Simulation summary

[DFT-PBE] Au2Cu5Pd in P4/mmm, no. 123, Mg-for-Au substitution (MgAu) (next to 8 Cu and 4 Pd), substitution level 1/8: unit-cell edge length a = 3.882 angstrom, lattice parameter c = 7.391 angstrom, average distance from the impurity site to the 12 nearest atoms = 2.708 angstrom, volume change per atom = -0.176 %